Simulation summary

YLuCo2 (space group Pm) by r2SCAN meta-GGA => volumetric mass density 8.230 g/cm3, mean distance to the closest neighbouring atom 2.515 Å, average distance from Y to its 7 nearest neighbors 2.926 Å, average distance from Lu to its 7 nearest neighbors 2.897 Å